| Compound | Symmetry | Case | Theory | Remark | Result | expt. |
|---|---|---|---|---|---|---|
| Nb3Si5C6Ge2 | P3m1 | - | hybrid DFT (HSE06) | - | computed energy band gap 0.0 eV | - |
| B₂CSe | I4̄2d, no. 122 | - | AM05 | - | computed smallest direct gap 0.606 eV | - |
| MnFe6Al5 | Cmmm | - | AM05 | - | computed energy band gap 0.0 eV | - |
| Ti₂BiAs | R3̄m, no. 166 | fixed Zr₂BiAs cell | r2SCAN+rVV10 | - | computed energy band gap 0.0 eV | - |
| PtPdSi4 | R-3m | - | optB88-vdW | doubtful: it includes the strain energy of another functional's geometry | enthalpy of formation -0.2 eV per atom | - |
| PbZrN2 | R-3m | - | hybrid DFT (HSE06) | - | Debye temperature from elastic constants 447.9 K | - |
| Ni4Ru5Cu | P4/mmm | - | MACE-MPA-0 (machine-learned potential) | - | volume 13 A^3/atom | - |
| NaLi₂CrO₄ | I4̄2m, no. 121 | pressurized to 5 GPa | DFT (r2SCAN) | - | volume 10 A^3/atom | - |
| YTiTa₂O₈ | P2, no. 3 | - | DFT (LDA) | doubtful: it includes the strain energy of another functional's geometry | enthalpy of formation -3.4 eV per atom | - |
| K₂O | Pnma, no. 62 | - | DFT-PBEsol | without LO-TO splitting | highest Γ-point phonon frequency 318 1/cm | - |
| H4CoO2F2 | C2/m | - | rev-vdW-DF2 | - | enthalpy of formation -1.3 eV per atom | - |
| CuAu-I-type PtMn | - | (100) biaxial strain, ε∥ = +3%, ε⊥ = 0 | AM05 | - | highest spin moment of any atom 3.570 μB | unstrained PtMn (tetragonal, P4/mmm): ordered moment = 4.3 μB (for Mn, 290 K) |
| LiSiNO | Pmmn, no. 59 | - | hybrid DFT (HSE06) | - | computed energy band gap 5.6 eV | - |
| VMo₂S₄ | C2/m, no. 12 | - | hybrid DFT (HSE06) | doubtful: it includes the strain energy of another functional's geometry | enthalpy of formation -1.0 eV per atom | - |
| Hf₂PdC | Cmcm, no. 63 | - | SevenNet-l3i5 (machine-learned potential) | - | volume 16 A^3/atom | - |
| SnGe₂ | C222₁, no. 20 | - | DFT (r2SCAN) | - | incompressibility 51 GPa | - |